Calculated properties

When the band of the bend of OH bonded to Si (one mode per cell) at the reacting site after the step O-H* + Hf(OEt)4 → O-Hf(OEt)3* + EtOH on Q³ α-cristobalite SiO2(101) surface (4.9 SiOH nm⁻²) (cell area 1.6 nm²) is calculated with r2SCAN+rVV10 (remark: such values missed their lab check in r2SCAN+rVV10; the product may have lower forms), the harmonic vibrational frequency is 1142 cm-1 and the harmonic wavenumber ν̃ of the deuterated analogue (D instead of H) is 838 cm-1.